[revTPSS] Cs5AuO2Te (P4/mmm, No. 123), +1.5% uniaxial strain along [001]: onset of the high-absorption region (α ≥ 10/μm) = 2.804 eV, reflectance at 589 nm = 13.71 %, RI at 589 nm = 2.175, extinction coefficient at 589 nm = 0.052, RI at 193 nm = 1.438, extinction coefficient at 193 nm = 0.966
[r²SCAN+rVV10] HgPbS (P3m1), on the lattice of HgGeS: onset of the high-absorption region (α ≥ 10/μm) = 0.984 eV, reflectance at 589 nm = 36.89 %, RI at 589 nm = 3.731, extinction coefficient at 589 nm = 1.126, RI at 193 nm = 1.401, extinction coefficient at 193 nm = 1.752
[HSE12] HF (Fm-3m, No. 225), at 1.5 GPa: onset of the high-absorption region (α ≥ 10/μm) = 6.369 eV, reflectance at 589 nm = 8.231 %, RI at 589 nm = 1.805, extinction coefficient at 589 nm = 0.000, RI at 193 nm = 2.138, extinction coefficient at 193 nm = 0.158
[MN15-L] Zn3Se2Te (I-4m2, No. 119): onset of the high-absorption region (α ≥ 10/μm) = 3.192 eV, reflectance at 589 nm = 23.36 %, RI at 589 nm = 2.860, extinction coefficient at 589 nm = 0.161, RI at 193 nm = 1.823, extinction coefficient at 193 nm = 2.265
[WC] alpha-TeO2 (P4_12_12, No. 92): onset of the high-absorption region (α ≥ 10/μm) = 3.158 eV, reflectance at 589 nm = 21.37 %, RI at 589 nm = 2.719, extinction coefficient at 589 nm = 0.000, RI at 193 nm = 2.025, extinction coefficient at 193 nm = 1.464 [experiment: refractive index = 2.35]
[HSE06 hybrid DFT] SnTe (Pnma): onset of the high-absorption region (α ≥ 10/μm) = 1.430 eV, reflectance at 589 nm = 53.69 %, RI at 589 nm = 5.147, extinction coefficient at 589 nm = 2.583, RI at 193 nm = 0.878, extinction coefficient at 193 nm = 1.900 [experiment: SnTe (rock salt, Fm-3m): refractive index = 6.5 (300 K)]